DFT results

* Ba2AsF (P2_1/c, monoclinic): HSE06 with spin-orbit coupling share of Rashba's pattern in the conduction edge's spins in HSE06 0.00 %, valley splitting of the valence edge in HSE06 0.000 meV, excess of the least direct gap over the band gap with spin-orbit coupling in HSE06 0.10 eV
* Li12Ge2S5 (R-3m, rhombohedral): HSE06 with spin-orbit coupling share of Rashba's pattern in the conduction edge's spins in HSE06 0.00 %, valley splitting of the valence edge in HSE06 0.000 meV, excess of the least direct gap over the band gap with spin-orbit coupling in HSE06 0.37 eV
* WMo2Te6 (Cmcm, orthorhombic): HSE06 with spin-orbit coupling share of Rashba's pattern in the conduction edge's spins in HSE06 0.00 %, valley splitting of the valence edge in HSE06 0.000 meV, excess of the least direct gap over the band gap with spin-orbit coupling in HSE06 0.09 eV
* ordered MgBe3Te3.5Se0.5 (P-4m2, tetragonal): HSE06 with spin-orbit coupling share of Rashba's pattern in the conduction edge's spins in HSE06 0.00 %, valley splitting of the valence edge in HSE06 0.000 meV, excess of the least direct gap over the band gap with spin-orbit coupling in HSE06 0.08 eV